Computed values

Task: estimate the DD-RSH-CAM result for Cd on B's site in cubic BAs (F-43m).
Answer: nearest-neighbour Cd–As distance, charge state +1 2.37 Å, off-center distance of the Cd dopant, charge state +1 0.06 Å, nearest-neighbour Cd–As distance, charge state 0 2.36 Å and off-center distance of the Cd dopant, charge state 0 0.06 Å